amorphous InGaO_x (In/Ga = 3/1), 12 non-hydroxyl O atoms (those within 4 Å of the defect) at interstitial H (charge +1; as a hydroxyl; nearest metals Ga at 2.5 Å, In at 2.6 Å, In at 2.9 Å, In at 3.0 Å and In at 3.1 Å) by r2SCAN (remark: not checked against measurements; a learned potential made the glass; without the cell's charged background, about 0.2 eV higher per unit of positive charge) -> mean initial-state chemical shift in O 1s binding energy with respect to the same sites in the defect-free host 0.12 eV
silicon (100) surface in the 2×1 reconstruction with one chlorine atom bonded to each dimer atom, Al atom (bonded to H and 2 C, and to Cl of the surface) of intact adsorbed AlHMe2, surface coverage 0.85 nm⁻² by r²SCAN ΔSCF on r²SCAN+rVV10 geometries (remark: its lab check passed, but had no case like this; its calibration, in a metal, may not carry over; at best metastable, as a reacted form is lower) -> binding energy Eb of the aluminum 2p3/2 level with respect to the vacuum level of the surface without adsorbates (calibrated to one measured line) 78.04 eV
amorphous SiO2 with 1.4 free OH per nm², top Si atom (originally bonded to 4 O) carrying 4 OCH3 (the surface has 4 H on its O atoms), 1.45 nm^2 surface supercell by r²SCAN+rVV10 (remark: a state may be metastable; another Si also takes a fifth neighbour, which the equation doesn't show; one patch of a glass that a learned potential made; the site is in a strained three-membered ring; the surface is metastable, as it has a lower form) -> Δz(Si), outward positive 1.52 Å
Mg_S in free-standing monolayer 2H-WS2 by r²SCAN+rVV10 (remark: a lower bound, as the guest's own compounds aren't counted; not checked against measurements) -> E^f[D^0] at the W-rich limit, with hcp Mg as the Mg reservoir 2.23 eV, E^f[D^0] at the S-rich limit, with hcp Mg as the Mg reservoir 3.50 eV
otherwise clean GaAs(001)-c(4×4)β, reaction C(CH3)3* → H* + CH2C(CH3)2(g) (β-hydride elimination; the group's β H atom goes to a surface As atom that is two bonds from its site) at the two atoms of one dimer (As-C(CH3)3 and bare As), dimer at the centre of its block, simulation cell of 1.28 nm² by RPBE//r²SCAN+rVV10 (remark: not checked against measurements; a higher saddle may lie on the way; the saddle covers only part of the step) -> activation energy 0.96 eV
β-gallium(III) oxide, defect pair of Li on the Ga site and N on the O site (LiGa–NO), charge +1, spin 1, on the Ga site with 4 O at a mean 1.84 Å and the O site with 3 Ga at a mean 1.91 Å, about C1 symmetry, nucleus: O with 1 N at 1.27 Å, 1 Li at 1.92 Å and 1 Ga at 1.99 Å, 1.27 Å from the atom with the most spin by r²SCAN on HSE06 geometries -> oxygen-17 quadrupole coupling constant (QCC) -9.08 MHz, net spin within the atom's Voronoi cell 0.398 electrons
Rh(111)/Si-terminated 3C-SiC(111) coincidence interface containing Mo, interfacial solute density of one atom per 0.75 nm², 4:3 surface cells in coincidence at 30°, SiC side strained by 0.7% and 0.7% by RPBE (remark: the same calculation in r2SCAN missed its lab check; an idealized interface, with no sites tried inside the SiC; the conductor would break within itself first; includes a transfer of charge that parted faces wouldn't have) -> Rice-Wang change in work of separation per solute atom, solute on the SiC fracture surface (negative if embrittling) 2.15 eV
a single Ir adatom on hydroxylated monoclinic HfO2(-111), with 2.3 terminal OH and 2.3 bridging OH per nm², including any reaction with the surface by rev-vdW-DF2 (remark: the same calculation in r2SCAN+rVV10 missed its lab check; it reacts with the surface, and a lower structure may well be missing) -> adatom binding energy Eb, free-atom reference (positive = bound) 4.22 eV
theta-aluminum oxide in C2/m, defect pair of Hf on the Al site and the H interstitial (Hf_Al–H_i), charge 0, Cs symmetry, local vibrational mode: the 3rd highest of 3 by RPBE at r²SCAN's lattice -> harmonic wavenumber for a supercell of 100 lattice sites with single-k-point sampling 1335 cm^-1
the aqueous cleavage of the Si-C bond of Si(OH)3-CH3 (a cluster model of a low-k organosilicate) by acid hydrolysis with H3O⁺, 6 further explicit waters, etchant at 1 mol/L, dissociative path by r²SCAN-D4/SMD//B3LYP-D4 (remark: this method missed its lab check; probably too high, as the hydronium must stay beside the bond) -> G(reactant complex) − G(separated reactants) at 25 °C 14.0 kJ mol⁻¹, Gibbs energy of the first transition state relative to the separated reactants (Si-C breaks and H transfer, 25 °C) 155.2 kJ/mol, Gibbs energy of the first intermediate relative to the separated reactants (with the bond broken and nothing in its place, 25 °C) 125.8 kJ/mol, free energy of the hydrogen-transfer transition state TS2 with respect to the isolated reactants at 25 °C 124.0 kJ mol⁻¹, ΔG of IM2 relative to isolated reactants at 25 °C (bond broken, vacated site empty) 113.5 kJ mol⁻¹, relative Gibbs energy of the post-reaction complex (25 °C, separated reactants as zero) -72.2 kJ mol⁻¹
rutile (titania), Ru on the Ti site (RuTi), total magnetic moment 3 μB for q = +1 and 2 μB for q = 0, metastable configuration at q = +1 by DD-r²SCAN + one-dimensional multiphonon theory with HSE06 coupling (remark: depends on the cell's size; from an extrapolated curve; other routes probably dominate; depends on where the coupling is taken; such values missed their lab check badly, and real capture can be far faster) -> direct multiphonon-emission cross section for conduction-band electron capture at 300 K, q = +1 2.5e-19 cm²
gaseous norbornadiene, name: bicyclo[2.2.1]hepta-2,5-diene by binary-encounter-Bethe (BEB) theory on G0W0 levels//ωB97X-D3(BJ) (remark: not checked against measurements) -> ⟨σ_ion v⟩ for Maxwellian electrons at kT_e = 2 eV 5.5e-16 m³/s, ⟨σ_ion v⟩ for Maxwellian electrons at kT_e = 3 eV 4e-15 m³/s, ⟨σ_ion v⟩ for Maxwellian electrons at kT_e = 5 eV 2.5e-14 m³/s, ⟨σ_ion v⟩ for Maxwellian electrons at kT_e = 10 eV 1.2e-13 m³/s
amorphous InZnO_x (In/Zn = 5/1), In atom (with a share of the trapped electrons; neighbours O at 2.16, 2.16, 2.19 and 2.33 Å; nearest metal In at 2.93 Å; 1.87 Å from the defect) at an O vacancy (charge 0; the missing O was bonded to 3 In; nearest metals In at 1.5 Å, In at 1.9 Å, In at 2.7 Å, In at 2.8 Å and Zn at 2.9 Å) by HSE06 on r²SCAN geometries (remark: such values missed their lab check, which had only other elements; a learned potential made the glass) -> ¹¹⁵In quadrupolar coupling constant C_Q -187 MHz, quadrupolar asymmetry parameter ηQ 0.66
sinoite (disilicon dinitride oxide), defect pair of C on the N site and C on the N site (CN–CN), ground-state configuration in each charge state by r2SCAN (remark: not checked against measurements) -> lowest principal value of the defect elastic dipole, q = +2, Fermi energy at the valence-band maximum (expansion positive) -9.3 eV, middle eigenvalue of the elastic dipole tensor, charge state +2, EF at the valence band maximum (positive for lattice expansion) 1.9 eV, largest eigenvalue of the defect force-dipole tensor at charge +2, with the Fermi level at the valence band edge (positive when the defect expands the lattice) 18.4 eV
additional palladium atom in the amorphous Ir45Ta55 matrix, initial guess: largest voids, structure relaxed, mean across sites by r2SCAN (remark: a learned potential made the glass) -> Pd Bader charge at the local minimum -0.83 e, volume of the Bader basin of Pd at its resting site 16.8 Å3, local moment on the Pd atom at its resting site 0 μB, nearest-neighbor distance of Pd in the relaxed structure 2.56 Å
(001)-oriented tetragonal PbZr0.5Ti0.5O3 film (P4mm) sandwiched between shorted oxygen-terminated RuO2(101) electrodes, 11 cation planes thick, ending in (Zr,Ti)O2, ordered alloy, rutile RuO2 strained to fit the film, abrupt single-domain model by r²SCAN+rVV10 (remark: this method missed its lab check; the electrode is strained by up to 5.5%; an electrode reconstructed; sensitive to spin; includes any change in the interface's bonding) -> switching-induced shift of the electron injection barrier (P away from minus toward the electrode) 1.18 eV, λ_eff 0.083 Å